Calculated properties

formula  case  functional  remark  BE(C 1s) relative to E_vac of the surface prior to adsorption (single-line experimental calibration) [eV]
aminated m-HfO2(001) with 3.8 bridging NH2/nm² and 3.8 bridging OH/nm²  C atom (in C6O6W; bonded to O and W, and to N of the surface) of reacted W(CO)6 (turned into C6H2NO6W (with NH2 from the slab, on Hf)), adsorbed at an areal density of 0.95/nm²  HSE06 ΔSCF on r²SCAN+rVV10 geometries  its lab check passed, but had no case like this; the surface is metastable, as it has a lower form; other products may be lower; less sure, as electrons probably drifted into a level that the hole pulls down  291.70
pristine β-Si3N4(0001)  C atom (in C2H5; bonded to 3 H and C) of reacted C2H6 (split into C2H5 (on Si) and H (on N)), adsorbed at an areal density of 0.67/nm²  r²SCAN ΔSCF on r²SCAN+rVV10 geometries  its lab check passed, but had no case like this; the surface is metastable, as it has a lower form; other products may be lower  289.91
α-quartz SiO2(0001) with a geminal silanol density of 9.7 nm⁻²  C atom (in C2H6In; bonded to 3 H and In; one of 2 alike) of the adsorbed product of the step O-H* + InMe3 → O-InMe2* + CH4, adsorbed at an areal density of 0.70/nm²  PBEsol ΔSCF on r²SCAN+rVV10 geometries  its lab check passed, but had no case like this; the product may have lower forms  289.49